We ran DFT-r2SCAN on Y₂Ga₂Ge₂N in I4/mmm, tetragonal (at 5 GPa) and found that its electronic density of states near the Fermi level (within about 0.2 eV) is 0.334 states/eV per atom.
When Ag5Au2 in I4/mmm is calculated with DFT-PBEsol (remark: doubtful: the k-mesh, or the interpolation on it, may be too coarse), the electronic density of states near the Fermi level (within about 0.2 eV) is 0.238 states/eV per atom.
We ran r2SCAN+rVV10 on NiAu₂AgIn₂ in R3m, rhombohedral and found that its electronic density of states near the Fermi level (within about 0.2 eV) is 0.503 states/eV per atom.
We ran DFT-PBEsol on VFe₂Ni₅ in I4/mmm, tetragonal (remark: doubtful) and found that its electronic density of states near the Fermi level (within about 0.2 eV) is 0.867 states/eV per atom, its near-E_F spin polarization is -61.12 %, its isotropic shear modulus μ (Hill approximation) is 106.1 GPa, its Young's modulus (Voigt–Reuss–Hill average) is 274.1 GPa, its elastic modulus C11 is 396.3 GPa and its elastic modulus C12 is 79.23 GPa.
When BaSr₄Y₄ in I4/mmm, tetragonal (on the lattice of BaSr4Ca4) is calculated with TM, the electronic density of states near the Fermi level (within about 0.2 eV) is 2.471 states/eV per atom.
When Nb₂SiC in P6₃/mmc, hexagonal (+1% biaxial strain in the (0001) plane) is calculated with DFT-r2SCAN, the electronic density of states near the Fermi level (within about 0.2 eV) is 0.321 states/eV per atom, the total energy per atom referenced to zero strain is 2.296 meV per atom and the average of the two in-plane principal stresses (tension taken as positive) is 2.567 GPa.
When Mn₄C₂PSe in P6̄m2, hexagonal is calculated with DFT-r2SCAN, the electronic density of states near the Fermi level (within about 0.2 eV) is 0.448 states/eV per atom, the near-E_F spin polarization is 8.42 %, the isotropic shear modulus μ (Hill approximation) is 74.68 GPa, the Young's modulus (Voigt–Reuss–Hill average) is 185.3 GPa, the elastic modulus C11 is 209.3 GPa and the elastic modulus C12 is 58.56 GPa.
We ran DFT-HSE06 on Sc5BiTe4 in Immm and found that its electronic density of states near the Fermi level (within about 0.2 eV) is 0.522 states/eV per atom.
When La₂NiCuSi₄ in Amm2, orthorhombic is calculated with MN12-SX, the electronic density of states near the Fermi level (within about 0.2 eV) is 0.207 states/eV per atom.
When Co₂Pt₇ in P3̄1m, trigonal (on the lattice of Rh2Pt7) is calculated with DFT-r2SCAN, the electronic density of states near the Fermi level (within about 0.2 eV) is 0.820 states/eV per atom, the near-E_F spin polarization is -37.29 % and the maximum spin magnetic moment on a single atom is 2.300 μB.
When Hf₂InN in R3̄m, rhombohedral (+2% uniaxial strain along [11-20]) is calculated with MS1, the electronic density of states near the Fermi level (within about 0.2 eV) is 0.400 states/eV per atom and the mean carrier speed at the Fermi energy is 4.564 10⁵ m/s.
We ran HISS on HfTiIr₂Co₂Ga₂ in P4̄m2, tetragonal (on the lattice of HfMnIr2Co2Ga2) and found that its electronic density of states near the Fermi level (within about 0.2 eV) is 0.195 states/eV per atom, its near-E_F spin polarization is 99.86 % and its maximum spin magnetic moment on a single atom is 1.600 μB.
We ran DFT-r2SCAN on Zr₅Mo₂ in I4/mmm, tetragonal (on the lattice of Nb5Mo2) and found that its electronic density of states near the Fermi level (within about 0.2 eV) is 1.290 states/eV per atom.
We ran BEEF-vdW on In₂PbC in P6₃/mmc, hexagonal and found that its electronic density of states near the Fermi level (within about 0.2 eV) is 0.351 states/eV per atom.
We ran optPBE-vdW on Ca2CrO4 in I4/mmm (+1.5% shear strain between [110] and [001]) and found that its electronic density of states near the Fermi level (within about 0.2 eV) is 0.371 states/eV per atom, its near-E_F spin polarization is 90.84 %, its maximum spin magnetic moment on a single atom is 1.783 μB, its total energy per atom referenced to zero strain is 0.703 meV per atom and its shear stress τ is 1.258 GPa.
We ran DFT-PBEsol on C15 ScIr2 in Fd-3m (on the lattice of UIr2) and found that its electronic density of states near the Fermi level (within about 0.2 eV) is 0.753 states/eV per atom, its isotropic shear modulus μ (Hill approximation) is 94.77 GPa, its Young's modulus (Voigt–Reuss–Hill average) is 244.5 GPa, its elastic modulus C11 is 287.3 GPa, its elastic modulus C12 is 147.5 GPa and its elastic modulus C44 is 116.2 GPa.